DFT results

monoclinic ordered Ge₀.₅Si₀.₅O₂ (C2), 12% unlike-species pairs, C2 ordering by DFT (PBE) (remark: doubtful: the cells may differ in a second way, such as a distortion that only some of them made, so their differences needn't come from the stated change) → ΔE relative to the C2 ordered structure (75% unlike pairs) -14.57 meV atom⁻¹